Calculated properties

| formula | space group | system | method | remark | result |
|---|---|---|---|---|---|
| tetragonal RuYSi(100) surface | P4/nmm, tetragonal | film 14.6 angstroms in thickness | PBEsol | - | density of states N(E) averaged over approximately E_F ± 0.2 eV 0.784 states/eV per atom |
| Sc2Ta3C4 | C2/m | - | HSE12 | - | density of states N(E) averaged over approximately E_F ± 0.2 eV 0.223 states/eV per atom |
| tetragonal Ag8Cr(001) surface | I4/mmm, tetragonal | film 4.1 angstroms in thickness | PBEsol | doubtful | density of states N(E) averaged over approximately E_F ± 0.2 eV 0.371 states/eV per atom; near-E_F spin polarization -34.22 % |
| monoclinic MnV10(100) surface | C2/m, monoclinic | film 6.9 angstroms in thickness | PBEsol | - | density of states N(E) averaged over approximately E_F ± 0.2 eV 1.338 states/eV per atom |
| trigonal Cu2Pt(11-20) surface | P-3m1, trigonal | film 6.7 angstroms in thickness | EV93 | - | density of states N(E) averaged over approximately E_F ± 0.2 eV 0.528 states/eV per atom |
| trigonal BiSnCuCo(11-20) surface | P3m1, trigonal | film 4.1 angstroms in thickness | r2SCAN | doubtful | density of states N(E) averaged over approximately E_F ± 0.2 eV 0.544 states/eV per atom |
| rhombohedral Al2ZnBa | R-3m, rhombohedral | - | r2SCAN | - | density of states N(E) averaged over approximately E_F ± 0.2 eV 0.554 states/eV per atom; avg. Fermi velocity v_F 4.936 10⁵ m/s |
| tetragonal Al5Fe3 | P4/mmm, tetragonal | - | SCAN+rVV10 | - | density of states N(E) averaged over approximately E_F ± 0.2 eV 0.349 states/eV per atom |